Calculated properties

[vdW-DF2] monoclinic ordered CuGaS1.5Te0.5 (space group C2, #5), As(S) defect (site 1 of 2), 1 in 12 (remark: doubtful): net spin moment of the cell = 0.217 μB, largest spin moment on one atom = 0.065 μB
[optB88-vdW] cubic Zn4NbTi (space group F-43m, #216), neutral B(i) defect, 24-atom cell, from the pure elements (remark: doubtful: it includes the strain energy of another functional's geometry): formation energy = 1.36 eV